Calculated properties

PrRuSi2 in P21/m, (010) surface, 4.1 Å film by PBEsol -> density of states N(E) averaged over approximately EF ± 0.2 eV 2.079 states/eV per atom, spin polarisation near the Fermi level 63.17 %, max. atomic spin moment ms 2.163 Bohr magnetons
Ag4 Al3(110) surface in C2/m, No. 12, slab thickness = 8.3 Å by HSE12s (remark: doubtful) -> density of states N(E) averaged over approximately EF ± 0.2 eV 0.234 states/eV per atom